Calculated properties

one Ir adatom on the Mo(110) surface biaxially compressed by 1.5% by r²SCAN+rVV10 → nearest-neighbor Mo distance at the saddle point of the minimum-barrier hop 2.37 Å, adatom z coordinate at the saddle point of the easiest hop, with the clean surface's topmost atom at z = 0 1.86 Å, Bader charge in the transition state (TS) of the easiest hop -0.82 e, magnitude of the Hirshfeld atomic spin population N↑ − N↓ of the adatom at the easiest hop's saddle point 0.00 μ_B